Calculated properties

r²SCAN+rVV10 run on Cr2Mo2Te5 (P-1) finished: formation energy per atom = -0.30 eV atom⁻¹